Simulation summary

PET-OMat-S (machine-learned potential) predicts that a neutral Va(S) center (site 4 of 4) in Mg4Pb4S7Se [C2/m, #12] (32-atom cell, from the pure elements) has a formation enthalpy of 2.35 eV.

r2SCAN gives a neutral Cr(Fe) center in Cr2FeGaN [P4/mmm, #123] (30-atom cell, from the pure elements) (remark: doubtful: the cell may not be fully relaxed) a formation enthalpy of -0.63 eV.

PET-MAD-S 1.6 (machine-learned potential) predicts that a neutral Va(Ca) center (site 3 of 3) in BaCa6Mg2 [P4/mmm, #123] (36-atom cell, from the pure elements) has a formation enthalpy of 1.04 eV.

MS0 gives a neutral I(i) center in AgHg2I5 [P1, #1] (32-atom cell, from the pure elements) (remark: doubtful: it includes the strain energy of another functional's geometry) a formation enthalpy of 0.64 eV.

PBEsol predicts that a neutral C interstitial in CaAg6In6 [C2/m] (26-atom cell, from the pure elements) has a formation enthalpy of 3.51 eV.

r2SCAN+SOC predicts that a neutral Va(N) center (next to 4 Ge) in HfGe5N8 [R-3m, #166] (28-atom cell, from the pure elements) has a formation enthalpy of 2.87 eV.

r2SCAN predicts that a neutral La vacancy in BaLa2RuO6 [R-3] (40-atom cell, from the pure elements) has a formation enthalpy of 5.83 eV.

HSE06 predicts that a neutral Va(Se) center (site 2 of 2) in MgCd4Se2Te3 [Cm, #8] (30-atom cell, from the pure elements) (remark: doubtful: it includes the strain energy of another functional's geometry) has a formation enthalpy of 3.27 eV.

r2SCAN gives a neutral Va(O) center (next to 1 Ir and 1 W) in IrWO5 [Amm2, #38] (28-atom cell, from the pure elements) a formation enthalpy of 3.72 eV.

r2SCAN predicts that a neutral Rh(Cu) center in Mg4Rh2AuCu [R-3m, #166] (32-atom cell, from the pure elements) has a formation enthalpy of -1.19 eV.

r2SCAN predicts that a neutral Va(In) center in AuAgIn [I4mm, #107] (27-atom cell, from the pure elements) has a formation enthalpy of 0.64 eV.

r2SCAN+rVV10 predicts that a neutral Pt vacancy (site 5 of 5) in VPt14Ni [P4/mmm] (32-atom cell, from the pure elements) (remark: doubtful: it includes the strain energy of another functional's geometry) has a formation enthalpy of 1.36 eV.

SevenNet-l3i5 (machine-learned potential) predicts that a neutral C(i) center in Zr2FeSi2 [C2/m, #12] (30-atom cell, from the pure elements) has a formation enthalpy of 0.92 eV.

HSE06 gives a neutral Va(Zn) center (site 5 of 6) in CdZn6Te7 [R3m, #160] (42-atom cell, from the pure elements) (remark: doubtful: it includes the strain energy of another functional's geometry) a formation enthalpy of 3.18 eV.

SevenNet-l3i5 (machine-learned potential) predicts that a neutral Ga(In) center (next to 1 As and 3 N) in InGaNAs [Cm, #8] (32-atom cell, from the pure elements) has a formation enthalpy of -0.13 eV.

vdW-DF-cx gives a neutral Va(P) center (site 2 of 2) in Y8P3S4 [C2/m, #12] (30-atom cell, from the pure elements) (remark: doubtful: it includes the strain energy of another functional's geometry) a formation enthalpy of 3.93 eV.